GGA-PBEsol predicts that GeSi5Sn2 (space group R3m, #160) has a volume of 23.6 Å³ per atom. BLYP predicts that Mg3O8Sb2 (space group R-3m, #166) (remark: doubtful) has a hole mass (harmonic mean over directions) of 0.938 m_e. HSE06 gives Al3C4Si2Zr3 (space group P-3m1, #164) (on the lattice of Ti3Al3Si2C4) a density of states within about 0.4 eV of the Fermi level of 0.180 states/eV per atom. r²SCAN gives BaSr3O4 (space group Pm-3m) (-1% biaxial strain in the (001) plane) (remark: without LO-TO splitting) a top optical phonon of 315 cm⁻¹. r²SCAN gives Ga4LaSr (space group I-4m2, #119) a volume of 24.4 Å³ per atom. SevenNet-0 (machine-learned potential) predicts that Fe3Si2W (space group P4/mmm, #123) (+1.5% uniaxial strain along [100], other dimensions held) (remark: without LO-TO splitting) has a top optical phonon of 353 cm⁻¹. vdW-DF3-opt1 gives Au8SnSi (space group P-42m) an energy of formation of 0.06 eV per atom. GLLB-SC predicts that O2S (space group P42/mbc, #135) has a calculated smallest direct gap of 6.812 eV.